tetragonal Ba₂RuSnO₆ [P4/mmm, tetragonal], uniaxial strain ∥ [100]: +1% / PET-OMat-S (machine-learned potential) / average volume per atom: 14 Å³ per atom
orthorhombic KScZr₂O₆ [Amm2, orthorhombic] / HSEsol / calculated band gap Eg: 5.1 eV
TiSiC2 [R3m] / PET-OMAD-S (machine-learned potential) (remark: without LO-TO splitting) / top zone-centre optical mode: 743 cm⁻¹
collapsed tetragonal CaFe2As2 [I4/mmm], -2.4% biaxial strain in the (110) plane, other dimensions held / TPSS / electronic density of states near the Fermi level (within about 0.2 eV): 0.500 states/eV per atom / strain-induced change in total energy: 14.31 meV atom⁻¹ / mean in-plane normal stress in the tension-positive convention: -6.232 GPa
orthorhombic GdPtTl [Pnma, orthorhombic] / PBE+U / average volume per atom: 23 Å³ per atom
monoclinic ScIn₂YN₄ [C2/m, monoclinic] / r²SCAN / avg. NN distance at the Y site (6 neighbors): 2.367 Å
Sn2SSe [Cm] / PBEsol / relative energy E_rel (reference: Pmn21 ordering): -0.129 meV atom⁻¹
thortveitite-type indium germanate, uniaxial strain ∥ [001]: -1.2% / PBE+D3 / directional harmonic mean hole mass ⟨1/mh*⟩⁻¹: 1.281 m0
tetragonal Cs₂AgYCl₆ [P4/mmm, tetragonal] / PBEsol / θD from the mean sound velocity: 179.9 K
Cd2SeTe [P4/mmm], at 1.5 GPa / PET-OMat-S (machine-learned potential) / bulk modulus K: 58 GPa
rhombohedral CsTlPtCl₃Br₃ [R3m, rhombohedral] / LDA (remark: doubtful) / directional harmonic mean hole mass ⟨1/mh*⟩⁻¹: 1.083 m0
tetragonal Pb₂TiSnO₆ [I4mm, tetragonal], +1.6% (001) biaxial strain, out-of-plane dimension fixed / MACE-MPA-0 (machine-learned potential) / strain-induced change in total energy: 6.485 meV atom⁻¹ / mean in-plane normal stress in the tension-positive convention: 4.593 GPa
monoclinic Co₃NiCu₄ [C2, monoclinic], +0.5% (100) biaxial strain / PBEsol / d_max from Ni to its first coordination shell: 2.516 Å / relative change in the (100) interplanar spacing: -0.322 %
trigonal Ti₄Hf₂CN [P3̄m1, trigonal] / PET-OMat-S (machine-learned potential) (remark: without LO-TO splitting) / top zone-centre optical mode: 633 cm⁻¹
hexagonal ordered NbP₀.₅As₀.₅ [P6̄m2, hexagonal] / PBE / average volume per atom: 17 Å³ per atom
trigonal ordered Cd₀.₅Zn₀.₅O [P3m1, trigonal] / PBE (remark: doubtful: the gap is so narrow that the bands may be crossed or inverted) / calculated Eg (direct): 0.036 eV